Simulation summary

According to r2SCAN-L, NbS₄Se₂Sn₂ (C2/m) (remark: doubtful: it includes the strain energy of another functional's geometry) has a ΔH_mix relative to NbSn₂S₆ (C2/m) and NbSn₂Se₆ (C2/m) of 9.372 meV per atom.